Computed values

At the DFT (r2SCAN) level, Sb substituting for Pb (4-fold site) in PbZnSSe (P3m1) (1 in 8) (remark: doubtful: the moment doesn't fit the electron count, so bands are partly filled on this k-mesh) shows a theoretical widest DOS gap near the Fermi level E_F of 0.446 eV and a theoretical ε(lowest unoccupied) − ε(highest occupied) of 0.000 eV.
According to DFT-PBE, a neutral magnesium vacancy defect (Vac_Mg) in ordered Mg0.5Cd0.5S (P3m1, No. 156) (36-atom supercell) has a theoretical widest DOS gap near the Fermi level E_F of 1.876 eV and a theoretical ε(lowest unoccupied) − ε(highest occupied) of 0.000 eV.
At the DFT-PBEsol level, ScInAlN3 (P-3m1) shows a theoretical widest DOS gap near the Fermi level E_F of 1.640 eV and a theoretical ε(lowest unoccupied) − ε(highest occupied) of 1.640 eV.
At the DFT (r2SCAN) level, a nitrogen-for-oxygen substitution (N_O) (site 1 of 2) in Y4AsO4Cl (P2/m, No. 10) (doped with 25% nitrogen) (remark: doubtful: the moment doesn't fit the electron count, so bands are partly filled on this k-mesh) shows a theoretical widest DOS gap near the Fermi level E_F of 0.949 eV and a theoretical ε(lowest unoccupied) − ε(highest occupied) of 0.000 eV.